DFT results

DFT (PBEsol) gives Mg₅Rh₄Pd in P4/mmm a volume of 14.8 Å³/atom.

HSE06 hybrid DFT predicts that hafnium incorporated on the lanthanum sublattice in MgLaSi₂ in I4₁/amd (1 in 8) has a density of states within about 0.4 eV of the Fermi level of 0.217 states/eV per atom.

DFT (PBEsol) predicts that Rb₂PbSn₂Se₄ in C2/m has a volume of 31.8 Å³/atom.

rev-vdW-DF2 gives In₅Ga₃Te₂Se₄S₂ in Pm a hole mass (harmonic mean over directions) of 0.128 m_e and an energy of mixing from Ga4TeSe2S and In4TeSe2S in the P2/m structure of 10.93 meV/atom.

HSE06 hybrid DFT gives neutral indium on the arsenic site (site 2 of 3) in In₈N₃As₅ in Pmm2 (32-atom cell) a theoretical gap between filled and empty levels of 0.000 eV.

r2SCAN meta-GGA predicts that Zr₂NbCN₂ in P3̄m1 has a lattice constant a of 3.237 Å and a lattice constant c of 7.871 Å.

r2SCAN meta-GGA predicts that a neutral platinum vacancy (next to 3 Au, 6 Cu and 3 Pt) in Pt₃Au₂Cu₄ in C2/m (36-atom cell) has a mean outward shift of the defect site's first shell of neighbours of -0.044 Å and a largest shift of a host atom of 0.126 Å.

HISS predicts that antimony incorporated on the zinc sublattice in Rb₃ZnH₅ in I4/mcm (1 in 4) has a theoretical gap between filled and empty levels of 1.608 eV, a net spin moment of the cell of 1 μB and a largest spin moment on one atom of 0.233 μB.

mBEEF gives Ag₂In₂GeO₆ (010) in C2/m (9.5 Å film) an ionization potential of 4.76 eV.

HSE06 hybrid DFT gives the (10-10) surface of Pb5CdS6 in P-3m1 (7.1 Å film) a surface energy of 0.33 J/m2.

OFR2 predicts that Sc4BBr3Cl2 in P-1 has a density of states within about 0.4 eV of the Fermi level of 0.393 states/eV per atom.

PBEsol+SOC gives a neutral scandium vacancy (site 4 of 4) in YSc₄AlN₆ in Cm (24-atom cell) (remark: doubtful: the moment doesn't fit the electron count, so bands are partly filled on this k-mesh) a net spin moment of the cell of 1.612 μB, a largest spin moment on one atom of 0.285 μB and a largest orbital moment on one atom, in size of 0.001 μB.

PET-OMat-S (machine-learned potential) gives Mg₄TeSeS₁₀ in P1̄ a volume of 22.0 Å³/atom.

HSE06 hybrid DFT predicts that SrLaCo (001) in Cmcm (9.8 Å film) (remark: doubtful: it includes the strain energy of another functional's geometry) has a surface energy of 0.48 J/m2.

DFT-LDA gives Mg₂Pd (101) in I4/mcm (10.5 Å film) (remark: doubtful: it includes the strain energy of another functional's geometry) a surface energy of 1.20 J/m2.

HSE06 hybrid DFT predicts that a neutral Ni-on-Hf antisite (14-fold site) in Hf6NiTe2 in P31m (27-atom cell, from the pure elements) (remark: doubtful: it includes the strain energy of another functional's geometry) has a formation energy of 1.01 eV.

vdW-DF3-opt2 gives Zr2S3 in R-3 a density of states within about 0.2 eV of the Fermi level of 0.452 states/eV per atom.

r²SCAN+D3(BJ) predicts that Tl substituting for Si in a sheet of ScSiSe3 (1 in 8) has a theoretical widest gap near the Fermi level of 0.619 eV and a theoretical gap between filled and empty levels of 0.619 eV.

DFT (PBEsol) gives a neutral Ge interstitial in Ca2FeIr4Ge3 in P-4m2 (30-atom cell) (remark: not the ground state) a largest shift of a host atom of 2.126 Å.

r2SCAN meta-GGA gives neutral niobium on the aluminum site (next to 8 Al, 1 Nb, 1 Ti and 2 W) in TiNb₂WAl₁₂ in Cmm2 (48-atom cell) a mean outward shift of the defect site's first shell of neighbours of 0.021 Å and a largest shift of a host atom of 0.076 Å.

r2SCAN meta-GGA gives a neutral Zn vacancy in BaZn2AlGe in I4mm (25-atom cell) a density of states within about 0.4 eV of the Fermi level of 0.324 states/eV per atom.

HSE06 hybrid DFT predicts that dicobalt silicide in Pnma has a density of states within about 0.4 eV of the Fermi level of 0.326 states/eV per atom, a spin polarisation near the Fermi level of -27.11 % and a largest spin moment on one atom of 1.403 μB.

DFT (PBEsol) gives Sc₄IrNi₂ (0001) in R3̄m (7.2 Å film) a density of states within about 0.2 eV of the Fermi level of 0.633 states/eV per atom.

r²SCAN+D3(BJ) predicts that TaMo3Se7Cl in Cm (far pair) has a density of states within about 0.4 eV of the Fermi level of 0.318 states/eV per atom and an interaction energy of the pair (negative for attraction) of -1.067 eV.